First-principles data

D019 Fe3Ga in P63/mmc, +2% uniaxial strain along [0001] by r²SCAN -> net spin moment 1.8 μB/atom
Cs2PbF2Br4 in No. 12, on the lattice of Cs2SnF2Br4 by B3PW91 -> calculated lowest direct band-gap energy E_dir 2.745 eV
HfVS3Te in P3m1, -3% biaxial strain in the (0001) plane by TM -> net spin moment 0.2 μB/atom
La2CrRu3P4 in P-4m2 by LDA (remark: doubtful: it includes the strain energy of another functional's geometry) -> enthalpy of formation -0.9 eV/atom